DFT results

crystal & space group & functional & theoretical bandgap [eV] \\
\hline
CdZnTe2 & P-4m2 & G0W0 with spin-orbit coupling & 1.8 \\
triclinic Ti$_{3}$HfO$_{8}$ & P$\bar{1}$, triclinic & HSE06 hybrid DFT & 4.1 \\